First-principles data

A fluorine–niobium defect pair (FO–NbHf) in monoclinic HfO2 [P21/c] (charge +1, spin 1/2, on the O site with 3 Hf at a mean 2.08 Å, about C1 symmetry, nucleus: Hf with 7 O at 2.04 to 2.25 Å, 3.37 Å from the atom with the most spin) was studied in HSE06 (remark: hardly checked against measurements for such a metal; the isotropic part lacks core polarization), where its isotropic ¹⁷⁷Hf hyperfine coupling a equals 17.4 MHz and its axial ¹⁷⁷Hf hyperfine coupling b (A∥ = a + 2b) equals 0.54 MHz.
A lanthanum–hydrogen defect pair (La_Hf–H_i) in ordered Hf0.5Zr0.5O2 [Pc] (polar orthorhombic phase, Hf and Zr in alternate (001) planes, charge +1, spin 1/2, about C1 symmetry, nucleus: Hf with 7 O at 2.03 to 2.25 Å, 2.09 Å from the atom with the most spin) was studied in PBEsol on HSE06 geometries (remark: a lower, rearranged state exists; the isotropic part lacks core polarization), where its isotropic ¹⁷⁷Hf hyperfine coupling a equals -17.2 MHz and its axial ¹⁷⁷Hf hyperfine coupling b (A∥ = a + 2b) equals -0.72 MHz.